crystal  system  theory  maximum bond angle θ(H-Ga-O) [deg]
gaseous GaH3(OH2)⁺  doublet, cation of: aquatrihydridogallium  ωB97X-D3(BJ)  105